Simulation summary

## GaAlAs2:Cd (P-4m2, 12.5% of Al sites, [Cd] = 1.4×10²¹ cm⁻³), ordered alloy supercell, periodic charge-neutral doping, pristine r2SCAN lattice constants, SOC not included
HSE06 on r²SCAN geometries results
remark: not checked against measurements
root-mean-square matrix element for hole scattering by dopants, multiplied by the cell volume, at wavevector transfer 0.78 Å⁻¹ and 0.23 eV from the band edge: 120 eV Å³